Calculated properties

We ran r2SCAN's bands fitted to HSE06's (with spin-orbit coupling) on SrIn2P2 (P6_3/mmc, no. 194) and found that its HSE06+SOC band gap of the bands used is 0.96 eV.